At the PBEsol level, a substitutional platinum impurity at the silver site in hexagonal PdAg3 (P6_3/mmc, No. 194) (site fraction 1/18) shows a DOS near EF (about ±0.4 eV) of 0.340 states/eV per atom.
According to PBEsol, a neutral Ta vacancy (site 3 of 3) in TiTa3NbC5 (Cm) (30-atom cell) has a DOS near EF (about ±0.4 eV) of 0.269 states/eV per atom.
According to optPBE-vdW, a neutral C vacancy (site 2 of 2) in V5Al2C3 (R-3m) (40-atom cell) has a DOS near EF (about ±0.4 eV) of 0.552 states/eV per atom.
At the r2SCAN level, a neutral tantalum antisite on the aluminum site in hexagonal Ta3AlB8 (P6/mmm, No. 191) (supercell of 48 atoms) shows a DOS near EF (about ±0.4 eV) of 0.252 states/eV per atom.
According to PBEsol, monoclinic Zr3Ti2NbNi9 (Cm, No. 8) has a DOS near EF (about ±0.4 eV) of 0.857 states/eV per atom and a ΔE_mix vs. Cm Ti2Nb4Ni9 and Cm Zr4Ti2Ni9 of 6.472 meV/atom.
According to HSE12s, a substitutional nickel impurity at the copper site in tetragonal Hf4CuP (P4/mcc, No. 124) (site fraction 1/4) has a DOS near EF (about ±0.4 eV) of 0.681 states/eV per atom.
At the vdW-DF2 level, monoclinic Y3Sc3AsS5 (Cm, No. 8) shows a DOS near EF (about ±0.4 eV) of 0.505 states/eV per atom.
According to HSE06, a substitutional indium impurity at the germanium site (site 3 of 3) in orthorhombic Sr2Pt3ZnGe4 (C222, No. 21) (site fraction 1/12) has a DOS near EF (about ±0.4 eV) of 0.329 states/eV per atom.
According to HSE06, a substitutional gallium impurity at the boron site in tetragonal ditungsten boride (W2B) (I4/mcm, No. 140) (site fraction 1/8) has a DOS near EF (about ±0.4 eV) of 0.415 states/eV per atom.
At the r2SCAN+SOC level, orthorhombic YCu3Al2 (Cmcm, No. 63) shows a DOS near EF (about ±0.4 eV) of 0.386 states/eV per atom.
According to PBEsol, a neutral copper monovacancy (next to 2 Au, 3 Cu and 5 Sn) in triclinic AuCu5Sn4 (P1, No. 1) (supercell of 30 atoms) has a DOS near EF (about ±0.4 eV) of 0.338 states/eV per atom.
At the PBEsol level, a neutral nitrogen antisite on the carbon site in rhombohedral Y8C3N (R-3m, No. 166) (supercell of 24 atoms) shows a DOS near EF (about ±0.4 eV) of 0.816 states/eV per atom.
At the PBEsol level, a neutral Ni vacancy (site 1 of 4) in MgNi9Ge2 (P4/mmm) (48-atom cell) shows a DOS near EF (about ±0.4 eV) of 0.994 states/eV per atom, a spin polarization near EF of -13.97 % and a largest atomic spin magnetic moment of 0.270 μ_B.
At the r2SCAN+rVV10 level, tetragonal Ta2MoAlN2 (P4/nmm, No. 129) shows a DOS near EF (about ±0.4 eV) of 0.292 states/eV per atom.
According to HISS, a neutral silver antisite on the titanium site (next to 8 Al, 2 Ni and 2 Ti) in orthorhombic Ti4NiAgAl6 (Imm2, No. 44) (supercell of 24 atoms) has a DOS near EF (about ±0.4 eV) of 0.432 states/eV per atom.
According to vdW-DF3-opt2, a neutral In vacancy (site 3 of 3) in Sc3In5 (Cmmm) (32-atom cell) has a DOS near EF (about ±0.4 eV) of 0.697 states/eV per atom.